Ag-doped Σ3 (112)[1-10] symmetric tilt grain boundary of fcc Ir, substituting for Ir, 2.76 solute atoms per nm²
functional: r²SCAN + Landauer transport
remark: this method missed its lab check on pure metals' clean boundaries; may not be converged
specific resistance added to the clean boundary's: 0.079 fΩ m²
specific resistance: 0.654 fΩ m²
mean electron reflection probability: 56.7 %
Landauer conductance per area: 0.8665 ×10¹⁵ S/m²

bcc W Σ13(510)[001] symmetric tilt GB with C solute, interstitial, 1.3 solute atoms per nm²
functional: LAK + Landauer transport
remark: the same calculation in r2SCAN missed its lab check on pure metals' clean boundaries; may not be converged
specific resistance added to the clean boundary's: 0.012 fΩ m²
specific resistance: 0.869 fΩ m²
mean electron reflection probability: 40.3 %
Landauer conductance per area: 0.4640 ×10¹⁵ S/m²

Mn at the Σ13 (431)[-111] symmetric tilt grain boundary in bcc Mo, substituting for Mo, 3.95 solute atoms per nm²
functional: PBEsol + Landauer transport
remark: the same calculation in r2SCAN missed its lab check on pure metals' clean boundaries; what a magnetic solute adds depends strongly on the functional; the functionals differ on the solute's moment; may not be converged
specific resistance added to the clean boundary's: 0.056 fΩ m²
specific resistance: 0.827 fΩ m²
mean electron reflection probability: 50.3 %
Landauer conductance per area: 0.6084 ×10¹⁵ S/m²

Ru at the fcc Cu Σ13(431)[-111] STGB, substituting for Cu, 3.07 solute atoms per nm²
functional: LAK + Landauer transport
remark: the same calculation in r2SCAN missed its lab check on pure metals' clean boundaries; may not be converged
specific resistance added to the clean boundary's: 0.519 fΩ m²
specific resistance: 0.665 fΩ m²
mean electron reflection probability: 43.4 %
Landauer conductance per area: 0.6526 ×10¹⁵ S/m²

Co replacing Ti at the (113) twin boundary of C54-type TiSi<sub>2</sub>, 2.79 solute atoms per nm², with a the shortest axis and c the longest
functional: r²SCAN + Landauer transport
remark: this method missed its lab check on pure metals' clean boundaries; the solute changed the boundary's structure; may not be converged
specific resistance added to the clean boundary's: 0.24 fΩ m²
specific resistance: 1.91 fΩ m²
mean electron reflection probability: 53.4 %
Landauer conductance per area: 0.2798 ×10¹⁵ S/m²

Sn at the Σ3 (112)[1-10] symmetric tilt grain boundary in fcc Rh, substituting for Rh, 1.41 solute atoms per nm²
functional: PBEsol + Landauer transport
remark: the same calculation in r2SCAN missed its lab check on pure metals' clean boundaries; may not be converged
specific resistance added to the clean boundary's: 0.037 fΩ m²
specific resistance: 0.422 fΩ m²
mean electron reflection probability: 49.2 %
Landauer conductance per area: 1.166 ×10¹⁵ S/m²

Σ3 (111)[1-10] symmetric tilt grain boundary of CsCl-structured NiAl with substitutional Mg on Ni sites, 1.76 solute atoms per nm²
functional: LAK + Landauer transport
remark: the same calculation in r2SCAN missed its lab check on pure metals' clean boundaries; may not be converged
specific resistance added to the clean boundary's: 0.055 fΩ m²
specific resistance: 0.773 fΩ m²
mean electron reflection probability: 45.4 %
Landauer conductance per area: 0.5883 ×10¹⁵ S/m²

S at the symmetric tilt GB in hcp Ru with boundary plane (11-24) and tilt axis [1-100], interstitial, 3.1 solute atoms per nm²
functional: LAK + Landauer transport
remark: the same calculation in r2SCAN missed its lab check on pure metals' clean boundaries; may not be converged
specific resistance added to the clean boundary's: -0.115 fΩ m²
specific resistance: 0.634 fΩ m²
mean electron reflection probability: 52.8 %
Landauer conductance per area: 0.8335 ×10¹⁵ S/m²

Σ3 (111)[1-10] symmetric tilt grain boundary of CsCl-structured RuAl with substitutional Ag on Al sites, 6.49 solute atoms per nm²
functional: LAK + Landauer transport
remark: the same calculation in r2SCAN missed its lab check on pure metals' clean boundaries; may not be converged
specific resistance added to the clean boundary's: -0.64 fΩ m²
specific resistance: 0.885 fΩ m²
mean electron reflection probability: 55.2 %
Landauer conductance per area: 0.6235 ×10¹⁵ S/m²

substitutional Zn on Sc sites at the Σ5 (310)[001] STGB in L1₂ Al<sub>3</sub>Sc, 0.95 solute atoms per nm²
functional: r²SCAN + Landauer transport
remark: this method missed its lab check on pure metals' clean boundaries; may not be converged
specific resistance added to the clean boundary's: -0.030 fΩ m²
specific resistance: 1.76 fΩ m²
mean electron reflection probability: 50.5 %
Landauer conductance per area: 0.2865 ×10¹⁵ S/m²

Cu-doped Σ3 (112)[1-10] symmetric tilt grain boundary of fcc Al, substituting for Al, 2.56 solute atoms per nm²
functional: r²SCAN + Landauer transport
remark: this method missed its lab check on pure metals' clean boundaries; the solute changed the boundary's structure; may not be converged
specific resistance added to the clean boundary's: 0 fΩ m²
specific resistance: 0.339 fΩ m²
mean electron reflection probability: 32.4 %
Landauer conductance per area: 0.9562 ×10¹⁵ S/m²